{"formula": "orthorhombic Sr3Rh4As4", "sg": "Pmmm", "xc": "r2SCAN meta-GGA", "average Bader charge of Sr [e]": 1.41, "average Bader charge of Rh [e]": -0.51, "average Bader charge of As [e]": -0.54}
{"formula": "rhombohedral Ag2ZrTeO6", "sg": "R-3", "xc": "r2SCAN meta-GGA", "average Bader charge of Ag [e]": 0.69, "average Bader charge of Zr [e]": 2.73, "average Bader charge of Te [e]": 3.51, "average Bader charge of O [e]": -1.27}
{"formula": "orthorhombic CoIn2Sn", "sg": "Cmcm", "xc": "r2SCAN meta-GGA", "average Bader charge of Co [e]": -0.45, "average Bader charge of In [e]": 0.15, "average Bader charge of Sn [e]": 0.16}
{"formula": "orthorhombic Zr3Mn2Al6", "sg": "Pmmn", "xc": "r2SCAN meta-GGA", "average Bader charge of Zr [e]": 1.15, "average Bader charge of Mn [e]": -0.61, "average Bader charge of Al [e]": -0.37}
{"formula": "tetragonal MnNi5As", "sg": "P4/mmm", "xc": "r2SCAN meta-GGA", "average Bader charge of Mn [e]": 0.72, "average Bader charge of Ni [e]": -0.10, "average Bader charge of As [e]": -0.21}
{"formula": "orthorhombic Ca2Pt4Sn3", "sg": "Cmce", "xc": "r2SCAN meta-GGA", "average Bader charge of Ca [e]": 1.42, "average Bader charge of Pt [e]": -1.14, "average Bader charge of Sn [e]": 0.58}
{"formula": "hexagonal VNi6Pt", "sg": "P-6m2", "xc": "r2SCAN meta-GGA", "average Bader charge of V [e]": 1.14, "average Bader charge of Ni [e]": -0.09, "average Bader charge of Pt [e]": -0.63}
{"formula": "monoclinic GeTaSe4", "sg": "C2/m", "xc": "r2SCAN+rVV10", "average Bader charge of Ge [e]": 0.91, "average Bader charge of Ta [e]": 1.89, "average Bader charge of Se [e]": -0.70}
{"formula": "monoclinic PdAu4", "sg": "C2/m", "xc": "r2SCAN meta-GGA", "average Bader charge of Pd [e]": 0.09, "average Bader charge of Au [e]": -0.02}
{"formula": "Ba3VS5", "sg": "Pnma", "xc": "r2SCAN+rVV10", "average Bader charge of Ba [e]": 1.49, "average Bader charge of V [e]": 1.52, "average Bader charge of S [e]": -1.20}
{"formula": "cubic Mn6Ga2CN", "sg": "Fm-3m", "xc": "r2SCAN meta-GGA", "average Bader charge of Mn [e]": 0.72, "average Bader charge of Ga [e]": -0.51, "average Bader charge of C [e]": -1.64, "average Bader charge of N [e]": -1.68}
{"formula": "monoclinic BaCa2Pd2", "sg": "C2/m", "xc": "r2SCAN meta-GGA", "average Bader charge of Ba [e]": 1.10, "average Bader charge of Ca [e]": 1.02, "average Bader charge of Pd [e]": -1.57}